formula; system; theory; remark; result
OH-terminated α-cristobalite SiO2(101), 4.9 single SiOH/nm²; "reaction O-SiCl3* + H → O-SiCl2* + HCl (ligand's removal by a hydrogen atom; following O-H* + SiCl4 → O-SiCl3* + HCl; the grafted Si is bonded to one O of the surface), A = 1.63 nm² per surface cell"; r2SCAN+rVV10; not checked against measurements; "activation energy from the adsorbed state 0.58 eV; apparent activation energy (TS relative to the separated reactants) 0.49 eV; reverse activation energy from the adsorbed products 0.57 eV; effective energy barrier including the desorption step (largest climb from any state to any later state) 0.58 eV"
slab of Si(111) whose top-layer atoms are each capped with one H; etch step (*Si)SiH2(OH) + HCl(g) → *SiH + SiH2Cl(OH)(g) (HCl breaking the last Si-Si back bond), simulation cell of 1.15 nm²; HSE06-D3(BJ)//r2SCAN+rVV10; r2SCAN+rVV10 missed its lab check on barriers; "activation energy from the adsorbed state 1.51 eV; E(TS) − E(separated reactants) 1.16 eV; reverse activation energy relative to the adsorbed products 2.08 eV"